Simulation summary

1. melt-quenched amorphous Ag0.13Ge0.16Te0.42Se0.29: r2SCAN+rVV10 (remark: a learned potential made the glass) harmonic heat capacity at 100 K 0.191 J g⁻¹ K⁻¹, harmonic heat capacity at 150 K 0.216 J g⁻¹ K⁻¹, harmonic heat capacity at 200 K 0.227 J g⁻¹ K⁻¹, harmonic heat capacity at 250 K 0.233 J g⁻¹ K⁻¹, harmonic heat capacity at 300 K 0.236 J g⁻¹ K⁻¹, harmonic heat capacity at 400 K 0.240 J g⁻¹ K⁻¹
2. amorphous As40Ge19Se41: r2SCAN (remark: a learned potential made the glass) low-frequency dielectric constant 11.644
3. melt-quenched amorphous Ti0.56Nb0.44O2.22: r2SCAN+rVV10 (remark: a learned potential made the glass) harmonic heat capacity at 100 K 0.218 J g⁻¹ K⁻¹, harmonic heat capacity at 150 K 0.342 J g⁻¹ K⁻¹, harmonic heat capacity at 200 K 0.440 J g⁻¹ K⁻¹, harmonic heat capacity at 250 K 0.514 J g⁻¹ K⁻¹, harmonic heat capacity at 300 K 0.569 J g⁻¹ K⁻¹, harmonic heat capacity at 400 K 0.641 J g⁻¹ K⁻¹
4. melt-quenched amorphous In0.42Ga0.32Sn0.26O1.63: r2SCAN (remark: a learned potential made the glass) low-frequency dielectric constant 15.011
5. melt-quenched amorphous Ta0.51Si0.35Hf0.14O2.255: r2SCAN+rVV10 (remark: a learned potential made the glass; the cells have voids; this method failed its lab check; its conductivities tend to be low) harmonic (Allen-Feldman) thermal conductivity at 600 K 0.716 W/mK
6. melt-quenched amorphous Si–H (57 at.% Si and 43 at.% H, ρ = 1.873 g/cm³): r2SCAN+rVV10 (remark: a learned potential made the glass) Cahill minimum lattice thermal conductivity at 300 K 1.0 W/mK, high-temperature minimum thermal conductivity (Cahill model) 1.2 W/mK, longitudinal speed of sound 6.06 km/s, transverse sound velocity 3.39 km/s
7. a-Fe0.54Co0.28Hf0.18: r2SCAN (remark: a learned potential made the glass) harmonic heat capacity at 500 K 0.308 J g⁻¹ K⁻¹, harmonic heat capacity at 600 K 0.311 J g⁻¹ K⁻¹
8. melt-quenched amorphous As0.13Se0.58S0.29: r2SCAN+rVV10 (remark: a learned potential made the glass) harmonic heat capacity at 500 K 0.374 J g⁻¹ K⁻¹, harmonic heat capacity at 600 K 0.377 J g⁻¹ K⁻¹
9. melt-quenched amorphous Ge0.17Si0.15As0.08Se0.6: r2SCAN+rVV10 (remark: a learned potential made the glass; this method failed its lab check; its conductivities tend to be low) harmonic (Allen-Feldman) thermal conductivity at 100 K 0.136 W/mK, harmonic (Allen-Feldman) thermal conductivity at 150 K 0.146 W/mK, harmonic (Allen-Feldman) thermal conductivity at 200 K 0.151 W/mK, harmonic (Allen-Feldman) thermal conductivity at 250 K 0.154 W/mK, harmonic (Allen-Feldman) thermal conductivity at 400 K 0.158 W/mK, harmonic (Allen-Feldman) thermal conductivity at 500 K 0.158 W/mK
10. melt-quenched amorphous Si–C–N–H (36 at.% Si, 20 at.% C, 28 at.% N and 16 at.% H, ρ = 2.019 g/cm³): r2SCAN+rVV10 (remark: a learned potential made the glass) harmonic heat capacity at 100 K 0.195 J g⁻¹ K⁻¹, harmonic heat capacity at 150 K 0.362 J g⁻¹ K⁻¹, harmonic heat capacity at 200 K 0.522 J g⁻¹ K⁻¹, harmonic heat capacity at 250 K 0.664 J g⁻¹ K⁻¹, harmonic heat capacity at 300 K 0.786 J g⁻¹ K⁻¹, harmonic heat capacity at 400 K 0.971 J g⁻¹ K⁻¹
11. melt-quenched amorphous Hf0.79La0.21O1.895: r2SCAN+rVV10 (remark: a learned potential made the glass) mass density ρm 8.70 g/cm3
12. amorphous Sn79Zn21 oxide: r2SCAN with HSE06's shift (remark: a learned potential made the glass) n at 633 nm 2.056
13. a-Fe0.77Co0.1B0.13: r2SCAN (remark: a learned potential made the glass; this method failed its lab check) lattice thermal conductivity at 300 K 0.98 W/mK
14. amorphous 45.5SiO2-19.8Al2O3-34.7HfO2 (mol%): r2SCAN+rVV10 (remark: a learned potential made the glass) average Born effective charge of Al 2.87 e, average Born effective charge of Hf 4.47 e, average Born effective charge of O -1.92 e, average Born effective charge of Si 3.33 e
15. amorphous In47Hf27Sn19W7 oxide: r2SCAN+rVV10 (remark: a learned potential made the glass) harmonic heat capacity at 100 K 0.145 J g⁻¹ K⁻¹, harmonic heat capacity at 150 K 0.211 J g⁻¹ K⁻¹, harmonic heat capacity at 200 K 0.261 J g⁻¹ K⁻¹, harmonic heat capacity at 250 K 0.299 J g⁻¹ K⁻¹, harmonic heat capacity at 300 K 0.326 J g⁻¹ K⁻¹, harmonic heat capacity at 400 K 0.361 J g⁻¹ K⁻¹
16. melt-quenched amorphous Ti0.29Ba0.27Zr0.24Hf0.2O1.73: r2SCAN with HSE06's shift (remark: a learned potential made the glass) calculated Tauc gap 4.594 eV, n at 633 nm 2.048
17. melt-quenched amorphous Sn0.36In0.35Zr0.17Zn0.12O1.705: r2SCAN+rVV10 (remark: a learned potential made the glass; this method failed its lab check; its conductivities tend to be low) harmonic (Allen-Feldman) thermal conductivity at 100 K 0.446 W/mK, harmonic (Allen-Feldman) thermal conductivity at 150 K 0.599 W/mK, harmonic (Allen-Feldman) thermal conductivity at 200 K 0.707 W/mK, harmonic (Allen-Feldman) thermal conductivity at 250 K 0.782 W/mK, harmonic (Allen-Feldman) thermal conductivity at 400 K 0.898 W/mK, harmonic (Allen-Feldman) thermal conductivity at 500 K 0.933 W/mK
18. a-Ni0.65Ti0.35: r2SCAN (remark: a learned potential made the glass; some cells are partly ordered) harmonic heat capacity at 500 K 0.442 J g⁻¹ K⁻¹, harmonic heat capacity at 600 K 0.445 J g⁻¹ K⁻¹
19. amorphous Hf82Lu18 oxynitride with 50% N: r2SCAN+rVV10 (remark: a learned potential made the glass; this method failed its lab check; its conductivities tend to be low) harmonic (Allen-Feldman) thermal conductivity at 600 K 0.924 W/mK
20. melt-quenched amorphous Si–C–H (36 at.% Si, 52 at.% C and 12 at.% H, ρ = 2.365 g/cm³): r2SCAN+rVV10 (remark: a learned potential made the glass) Cahill minimum lattice thermal conductivity at 300 K 1.6 W/mK, high-temperature minimum thermal conductivity (Cahill model) 2.4 W/mK, longitudinal speed of sound 9.61 km/s, transverse sound velocity 6.02 km/s
21. melt-quenched amorphous O0.6Zn0.2Sn0.2, B interstitial, mean value for the sites sampled: HSE06 (remark: this method failed its lab check; a learned potential made the glass; only 2 of 6 sites gave a value) triple donor level (3+/2+) above Ev 2.73 eV, triple donor level (3+/2+) below Ec -0.15 eV, double donor level (2+/+) above Ev 1.71 eV, double donor level (2+/+) below Ec 0.88 eV
22. melt-quenched amorphous As0.29Te0.33Se0.38: r2SCAN+rVV10 (remark: a learned potential made the glass; its conductivities tend to be high) Cahill minimum lattice thermal conductivity at 300 K 0.24 W/mK, high-temperature minimum thermal conductivity (Cahill model) 0.24 W/mK, longitudinal speed of sound 2.10 km/s, transverse sound velocity 1.09 km/s
23. melt-quenched amorphous O0.7143Ta0.2857, Hf on the Ta site, site average, EF = 0 at the VBM, chemical potentials from bulk hcp Hf and bcc Ta: r2SCAN (remark: the same calculation in HSE06 failed its lab check; a learned potential made the glass) formation energy in charge state 0 0.82 eV, formation energy in charge state -1 1.05 eV, formation energy in charge state -2 4.85 eV
24. a-Fe0.48Co0.22Si0.19P0.11: r2SCAN (remark: a learned potential made the glass) harmonic heat capacity at 100 K 0.243 J g⁻¹ K⁻¹, harmonic heat capacity at 150 K 0.345 J g⁻¹ K⁻¹, harmonic heat capacity at 200 K 0.403 J g⁻¹ K⁻¹, harmonic heat capacity at 250 K 0.437 J g⁻¹ K⁻¹, harmonic heat capacity at 300 K 0.459 J g⁻¹ K⁻¹, harmonic heat capacity at 400 K 0.482 J g⁻¹ K⁻¹